GGA-PBEsol predicts that NbAsP [#8] has an average distance between Nb and its 11 nearest neighbours of 2.789 Å.